Computed values

compound; space group; functional; result
LaI4; P-1; r²SCAN+rVV10; formation energy -1.4 eV atom⁻¹
lanthanum rhodium hydride (LaRhH2); P4/mmm, tetragonal; r2SCAN meta-GGA; "plasma frequency ωp 5.54 eV; RMS Fermi velocity 6.57 ×10⁵ m/s; ρλ 11.0 ×10⁻¹⁶ Ω m²; lowest plasma frequency ωp 4.02 eV; largest principal plasma frequency 6.16 eV; ρ0λ along the best axis 9.33 ×10⁻¹⁶ Ω m²"